Calculated properties

- 4H-SiC (space group P63mc), B on C's site next to Mg on Si's site, 4H polytype, charge -2, spin 1/2, on the quasi-cubic site of C and the quasi-cubic site of Si, about C3v symmetry, nucleus: Si with 4 C at 1.82 to 1.91 Å, 4.95 Å from the atom with the most spin, mean of 3 alike: r2SCAN on HSE06 geometries (remark: the isotropic part lacks core polarization) ²⁹Si isotropic hf coupling (Axx + Ayy + Azz)/3 -3.12 MHz, anisotropic ²⁹Si hyperfine constant b (A∥ = a + 2b) -0.81 MHz
- amorphous In-Ga-Zn oxide (In:Ga:Zn = 3:2:1), In atom (bonded to 6 O; 3.75 Å from the defect) at an O vacancy holding two H (charge +2; as one H on metal and a hydroxyl; the missing O was bonded to 2 In and 2 Ga; nearest metals Ga at 1.7 Å, In at 2.3 Å, In at 2.4 Å, Ga at 2.6 Å and In at 3.5 Å): r2SCAN meta-GGA (remark: such values missed their lab check, which had only other elements; a learned potential made the glass; the sign means little, as η is near 1) C_Q(¹¹⁵In) 228 MHz, electric field gradient asymmetry parameter 0.97
- β-Ga2O3 (space group No. 12), (Be_Ga–Ca_Ga) defect complex, lowest-energy configuration for each charge state: r2SCAN meta-GGA (remark: the supercell may bias an open shell's anisotropy; not checked against measurements) P_min (q = -1, EF at VBM), lowest principal value of the elastic dipole tensor Pij (P > 0 for expansion) 1.7 eV, intermediate principal component of the defect elastic dipole in charge state -1, Fermi energy at the valence-band maximum, positive for a defect that expands the host 5.5 eV, P_max(q = -1, EF = E_VBM), largest eigenvalue of the elastic dipole tensor (positive = expansion) 7.3 eV
- amorphous ternary oxide containing indium and gallium in a mole ratio of 1 to 5, O atom (bonded to 1 In and 2 Ga; to 3 Ga without the defect; 2.69 Å from the defect) at an O vacancy holding one H (charge -1; as H on metal; the missing O was bonded to 1 In and 2 Ga; nearest metals In at 1.9 Å, Ga at 2.0 Å, Ga at 2.8 Å, Ga at 3.5 Å and Ga at 3.6 Å): HSE06 on r2SCAN geometries (remark: such values missed their lab check; a learned potential made the glass; it may ionize in a larger cell; metals trap two of the electrons, and in HSE06 such forms are almost never as stable as charge +1; the sign means little, as η is near 1) C_Q (e²qQ/h) of ¹⁷O 5.53 MHz
- gaseous Sc(OH)2, name: dihydroxoscandium: binary-encounter-Bethe (BEB) theory on G0W0 levels//ωB97X-D3(BJ) (remark: not checked against measurements) electron-impact ionization rate constant (Maxwellian EEDF, Te = 2 eV) 1.1e-15 m³/s, electron-impact ionization rate constant (Maxwellian EEDF, Te = 3 eV) 4.8e-15 m³/s, electron-impact ionization rate constant (Maxwellian EEDF, Te = 5 eV) 1.9e-14 m³/s, electron-impact ionization rate constant (Maxwellian EEDF, Te = 10 eV) 7.3e-14 m³/s
- interstitially incorporated Rh in amorphous As2Se3, q = +1, EF = Eg/2 above the VBM, average of the lowest-energy sites of all cells: r2SCAN meta-GGA (remark: not checked against measurements; a learned potential made the glass; the guest binds to a flaw of the glass in some cells) heat of solution relative to bulk Rh -0.42 eV, solution energy relative to a free Rh atom -5.83 eV
- CO adsorbed on Ge(111), with one H on each top Ge atom, coverage 0.80 per nm², intact: HSE06-D3//r2SCAN+rVV10 (remark: not checked against measurements) Ead (negative values indicate attraction to the surface) -0.12 eV
- film of SiO2 on (110) Si0.75Ge0.25 fully strained to Si, added F atom (bonded to 1 Si at 1.59 Å; 2.1 Å into the amorphous SiO2 from the interface) at a Si dangling bond (backed by two O and one Si) with added F (charge 0; 1.7 Å into the amorphous SiO2 from the interface) in a stack: HSE06 hybrid DFT (remark: one small model of the interface) IAO-derived net atomic charge q(F) in the ground state -0.54 e
- silicon-rich hydrogenated amorphous silicon nitride (SiN:H) with 13% H (modelled as Si52N56H16), reaction Si-Si + H2 → Si-H + H-Si of one molecule with one Si-Si bond, at one 2.6 Å bond picked for a low transition state, with the attacked Si bonded to 2 N and 2 Si, and the leaving Si to 1 N and 3 Si at angles of 109°, 112° and 126° to the bond: PBE0-D3(BJ) on r2SCAN+rVV10 geometries (remark: barely checked against measurements; the glass is a bond-switching model; other bonds change too; probably about 0.2 eV too low, to judge by coupled cluster on molecules) ETS (vs. free gas + empty glass) 1.29 eV, reaction barrier measured from the molecule's most stable state beside the bond 1.46 eV
- heavily Si-doped GaAlAs2 (P-4m2) with 3.12% substitution on the Ga sublattice (3.4×10²⁰ cm⁻³), ordered-alloy model without spin-orbit coupling, periodic arrangement of neutral dopant atoms, undoped bulk r2SCAN cell dimensions: LAK on r2SCAN geometries (remark: not checked against measurements) conduction band energy at the Γ point with respect to the CBM in the pristine host 0.144 eV, change with doping in the energy of the zone-centre valley relative to the conduction band edge -0.006 eV, energy of the conduction valley at 0.94 along Γ→M above the CBM, undoped host 0.248 eV, change in the conduction valley energy at 0.94 of the Γ→M path relative to the band edge due to doping 0.025 eV
- second intermediate in the aqueous cleavage of the Si-O bond of SiF3-OHf(OH)3 (a cluster model of a silicate of Hf) by water, 3 further explicit waters, in pure water, associative path; at this point: adduct: B3LYP-D4/C-PCM Si-O bond distance (bond to the leaving group) 1.701 Å
- a-ZrO2/a-Al2O3 stack, O vacancy (charge +1; spin moment 1 μB; 5.7 Å into the amorphous ZrO2 from the interface; nearest its centre are Zr at 2.1 Å, Zr at 2.1 Å and Zr at 2.2 Å) in a stack: PBEsol on HSE06 geometries (remark: atoms' shifts narrowly missed their lab check; one small model of the interface) initial-state ΔBE(O 1s) due to the defect (single atom, higher ΔBE of 2 site types 3.5 Å from defect center) 0.19 eV, O 1s ΔBE due to the defect (initial state, single atom, r = 3.6 Å from the defect centre) 0.11 eV, O 1s ΔBE due to the defect (initial state, single atom, r = 3.8 Å from the defect centre) 0.25 eV, defect-induced O 1s XPS binding energy shift in the initial-state approximation for the one atom of the lower-valued of 2 types located 3.9 Å from the center of the defect 0.13 eV, initial-state ΔBE(O 1s) due to the defect (single atom, higher ΔBE of 2 site types 3.9 Å from defect center) 0.19 eV
- amorphous ternary oxide containing indium and zinc in a mole ratio of 5 to 1, Zn atom (bonded to 4 O at 1.95 to 2.05 Å), quenched structure 7, no defects: LAK on r2SCAN geometries (remark: such values missed their lab check; a learned potential made the glass) zinc-67 quadrupolar coupling C_Q 21.3 MHz
- first transition state in the aqueous cleavage of the Si-C bond of Si(OSiH3)(OH)2-CH3 (a cluster model of a low-k organosilicate) by F⁻ with NH4⁺, 3 further explicit waters, etchant at 1 mol/L, its parts already together, associative path; at this point: Si-F forms: B3LYP-D4/C-PCM Si-C bond distance (bond to the leaving group) 1.857 Å, imaginary-mode frequency νi (magnitude) 143 cm-1, forming Si–F bond distance 2.263 Å, ∠(forming bond, bond to LG) 84 °
- amorphous InGaZnO_x (In/Ga/Zn molar ratio 4/1/1), O atom (bonded to 1 In and 2 Ga; 2.95 Å from the defect) at an O vacancy with one H 3.2 Å away (charge -1; as H on metal; the missing O was bonded to 2 In, 1 Ga and 1 Zn; the metals nearest to the vacant site are Ga at 1.5 Å, In at 1.9 Å, In at 2.1 Å, Ga at 3.7 Å and In at 3.8 Å): r2SCAN meta-GGA (remark: such values missed their lab check; a learned potential made the glass; it may ionize in a larger cell; metals trap two of the electrons, and in HSE06 such forms are almost never as stable as charge +1; includes a lasting rearrangement of the glass) C_Q (e²qQ/h) of ¹⁷O 5.17 MHz, electric field gradient asymmetry parameter 0.79
- monoclinic ZrO2 (space group P21/c), C on O's site next to La on Zr's site, charge -1, on the O site with 4 Zr at 2.15 to 2.27 Å: r2SCAN meta-GGA (remark: such values missed their lab check) initial-state O 1s core-level shift ΔEB with respect to the perfect crystal for the atom at 3.2 Å from the defect centre -0.58 eV, initial-state O 1s BE shift vs. pristine bulk (one atom at 3.3 Å from the defect center, lower-valued of 2 distinct environments there) -0.27 eV, O 1s BE shift vs. defect-free bulk in the initial-state approximation (single atom 3.3 Å from the defect centre, higher-valued of 2 environments at this distance) -0.16 eV, initial-state O 1s core-level shift ΔEB with respect to the perfect crystal for the atom at 3.5 Å from the defect centre -0.35 eV, initial-state O 1s core-level shift ΔEB with respect to the perfect crystal for the atom at 3.6 Å from the defect centre -0.42 eV
- single-layer WSe2 with an amorphous HfO2 overlayer, O atom (bonded to 4 Hf at 2.10 to 2.40 Å; 2.5 Å from the defect's centre; 3.1 Å into the amorphous HfO2 from the interface) at an O vacancy (charge 0; 4.2 Å into the amorphous HfO2 from the interface) in a stack: HSE06 on HSE06+D3(BJ) geometries (remark: one small model of the interface) IAO-derived net atomic charge q(O) in the ground state -0.80 e
- vacant O site near the interface of orthorhombic-phase HfO2(100) on amorphous Al2O3, interface 2, 0.1 Å deep in orthorhombic HfO2, 1 bonds to Al and 2 to Hf: HISS (remark: one site in one model; shallow levels aren't counted; includes a wider rearrangement of the stack) thermodynamically stable charge state at EF = E_VBM of orthorhombic HfO2 2 e, lowest-energy charge state with the Fermi level at the conduction-band minimum of orthorhombic HfO2 -2 e
- the reaction SiHCl3* → SiHCl2* + Cl* on Si-terminated CoSi2(111) precovered with 9.0 Cl per nm², 1.12 nm² cell: rev-vdW-DF2 (remark: this method missed its lab check on clean surfaces' barriers; the surface itself rearranges; the barrier may be too high, as the path starts above the reactants' lowest state; the saddle has no imaginary mode on a rigid slab; may include a further rebuilding of the surface; the saddle is mainly another motion than the bond's breaking) intrinsic activation energy of the surface step, from the adsorbed reactant 3.57 eV
- gaseous ScH(tBu)2⁻, doublet, rearranged, anion of: bis(tert-butyl)hydridoscandium: ωB97X-D3(BJ) shortest d(Sc–H) 1.919 Å, shortest d(Sc–C) 2.254 Å
- hydroxyl-covered monoclinic HfO2(-111) with OH densities of 2.3 nm⁻² (terminal) and 2.3 nm⁻² (bridging), N atom (in C4H12GaN2; bonded to 2 C and Ga, and to Hf of the surface; one of 2 alike) of the adsorbed product of the step O-H* + Ga(NMe2)3 → O-Ga(NMe2)2* + HNMe2, adsorbed at a surface density of 0.76 × 10¹⁴ per cm²: r2SCAN ΔSCF on r2SCAN+rVV10 geometries (remark: its lab check passed, but had no case like this; the product may have lower forms) binding energy Eb of the nitrogen 1s level with respect to the vacuum level of the surface without adsorbates (calibrated to one measured line) 403.57 eV
- chlorine-passivated Si(100)-2×1 surface with one chlorine atom on each dimer atom, etch step Cl2(g) → Cl (held as an anion, near the surface but with no covalent bond to it) + Cl (on the site's own Si and its neighbour Si), with the surface's Si-Si (the named bond) parted (the first reaction of Cl2 near the Si-Si dimer bond of (*Si)2(*SiCl)SiCl; biaxially strained by -2%), 1.14 nm² surface cell: r2SCAN+rVV10 (remark: this method missed its lab check on barriers; another bond may react more easily) activation barrier relative to the adsorbed reactants 0.72 eV, transition-state energy relative to the separated reactants 0.54 eV, ΔE‡_rev 0.61 eV, effective barrier (largest energy rise from an earlier to a later state along the pathway) 0.72 eV
- N in-diffusion at Si/Ti-terminated Ti5Si3(0001), 2.1 N/nm², most stable surface site → most stable subsurface site within the top 2.15 Å: r2SCAN+rVV10 + harmonic transition-state theory on rescaled rev-vdW-DF2 geometries and vibrations (remark: not checked against measurements; the slab may have a lower magnetic state) log₁₀[k(200 °C)/s⁻¹] 7.0, log₁₀[k(300 °C)/s⁻¹] 8.1, log₁₀[k(400 °C)/s⁻¹] 8.8
- rock salt Al0.67Sc0.33N with C on 4.17% of the anion sites and O on 4.17% of the anion sites, cell and ions relaxed to zero stress, single Al32Sc16C2N44O2 SQS cell: HSE06 on r2SCAN+rVV10 geometries (remark: the same calculation in r2SCAN+rVV10 missed its lab check) ΔE relative to wurtzite 126.6 meV per formula unit
- orthorhombic MoO3, Br_O defect, Wyckoff position 4c, coordinated by 1 Mo at an average distance of 1.67 Å: r2SCAN+rVV10 with HSE06 band edges + a polaron self-interaction correction (remark: a lower state may be missing; this method missed its lab check on levels) ZPL for capture of a valence-band hole (initial charge state 0) 2.20 eV, structural relaxation energy after a defect of charge 0 captures a hole 0.56 eV, mean energy of the phonons coupled to hole capture by a centre of charge 0 81 meV, lower-bound Huang-Rhys factor for capture of a hole by the defect with charge 0 6.9, crossing-point barrier for nonradiative multiphonon hole capture by the center in charge state 0 1.21 eV, luminescence band width at room temperature for capture of a hole by the defect with charge 0 0.52 eV
- adsorbate-free β-Si3N4(0001), F atom (bonded to Si of the surface; F-surface Si 1.57 Å) of the adsorbed product of the step WF5* → WF4* + F* (earlier: WF6 dissociates at its bond to F), adsorbed at a surface density of 0.67 × 10¹⁴ per cm²: r2SCAN on r2SCAN+rVV10 geometries (remark: the surface is metastable, as it has a lower form; the product may have lower forms) net Bader charge of the fluorine atom in the ground state -0.84 e, Bader charge on core-ionised F, counting the hole's positive charge -0.02 e, number of electrons gained by the adsorbate on core-hole formation from Bader analysis, which overestimates the charge transfer 0.13
- amorphous ternary oxide containing gallium and zinc in a mole ratio of 2 to 1, Zn atom (bonded to 3 O; to 4 O without the defect; 2.38 Å from the defect) at an O vacancy (charge 0; the missing O was bonded to 2 Ga and 1 Zn; nearest metals Ga at 1.5 Å, Ga at 1.6 Å, Zn at 2.4 Å, Zn at 3.1 Å and Ga at 3.2 Å): HSE06 on r2SCAN geometries (remark: such values missed their lab check; a learned potential made the glass) zinc-67 quadrupolar coupling C_Q 56.5 MHz
- orthorhombic NiSi (nickel silicide) (space group No. 62), Ir hopping between interstitial positions, c > a > b: optB86b-vdW on r2SCAN geometries (remark: not checked against measurements) Em along [010] 3.04 eV, upper bound on the migration barrier within the (001) plane 3.36 eV, Em (3D), upper bound 3.38 eV, dissolution energy of Ir at the rate-limiting saddle point (reference: bulk iridium) 3.35 eV, E_int − E_min, with E_int for the true interstitial and E_min for the lowest-energy form, on a host site 1.96 eV, Em for the direct interstitial mechanism, solute never residing on a host site 1.58 eV
- amorphous In-Ga oxide (In:Ga = 3:1), In atom (bonded to 5 O; 2.92 Å from the defect) at interstitial H (charge -1; as a hydroxyl; nearest metals In at 2.3 Å, In at 2.4 Å, In at 2.7 Å, In at 2.9 Å and In at 2.9 Å): r2SCAN meta-GGA (remark: such values missed their lab check, which had only other elements; a learned potential made the glass; metals trap two of the electrons, and in HSE06 such forms are almost never as stable as charge +1) C_Q(¹¹⁵In) 201 MHz, electric field gradient asymmetry parameter 0.75
- gas-phase exchange BHCl2 + BH3 = 2 BH2Cl: ωB97X-D3(BJ) distance between the B and Cl atoms of the reacting bond in the first reactant 1.74 Å, MBO(B–Cl) for the reacting bond in the first reactant 1.32, Hirshfeld charge of B in the first reactant 0.16 e, internuclear distance of the reacting B–H bond in the second reactant 1.20 Å, Mayer bond order (MBO) of the reactive B–H bond in the second reactant 0.98, Hirshfeld charge on B in the second reactant 0.18 e
- CH2OH adsorbed on Ru(10-15) precovered with 5.9 C2H5 per nm², 1.35 nm² cell: r2SCAN+rVV10//rev-vdW-DF2 (remark: the same calculation in rev-vdW-DF2 missed its lab check on clean surfaces; the layer rearranges into a higher form than its reference, and a lower one may exist; the layer has a lower arrangement that the search missed; the search may have missed a lower arrangement of the layer) formation energy w.r.t. CH4(g) + H2O(g) + H2(g) 1.20 eV, E_ads − E_ads(clean surface), positive if weaker 0.89 eV
- ZrSSe-on-SnSe2 bilayer, AbC CbA stacked, with the ZrSSe layer ordered S-Zr-Se upward, registry given bottom first, anions in caps, strained to a shared lattice constant a: HSE06-D3(BJ) on r2SCAN+rVV10 geometries (remark: not checked against measurements; sensitive to the layer spacing, which this method didn't relax) relative energy ΔE (reference: AbC AcB stacking) 104.00 meV per unit cell